* ReSc2O5 (No. 85), in the Y2ReO5 lattice: GGA-PBEsol average nearest-neighbor distance ⟨d_NN⟩ 1.994 Å, mean distance between the scandium site and the 8 closest atoms 2.395 Å
* Zr2HfGeO8 (No. 82), +1% isotropic strain within the (001) plane: GGA-PBEsol theoretical E_g (direct) 4.197 eV
* CuTi (No. 129), biaxially strained by -4.5% in the (001) plane, cell otherwise fixed: PET-MAD-S 1.6 (machine-learned potential) frequency of the lowest Γ-point optical mode (negative values denote imaginary frequencies) 208.1 1/cm
* In3Ga (Cmmm): DFT-LDA (remark: without LO-TO splitting) maximum zone-center phonon frequency (no LO-TO splitting) 127 1/cm
* TaBiS2Se2 (No. 8), -3% uniaxial deformation along [010]: PBE+D3(BJ) density of states within about 0.2 eV of the Fermi energy 0.307 states/eV per atom, strain energy E_s 5.373 meV atom⁻¹, uniaxial tensile stress (negative in compression) -2.191 GPa
* Al3In2P2As3 (No. 160): MACE-MPA-0+D3(BJ) (machine-learned potential) bulk modulus K 77 GPa
* PbMg3F8 (No. 221): PBEsol+D3 formation energy from the elements -3.4 eV/atom
* NiCoTaSi2 (No. 119): PET-OMat-S (machine-learned potential) (remark: without LO-TO splitting) maximum zone-center phonon frequency (no LO-TO splitting) 541 1/cm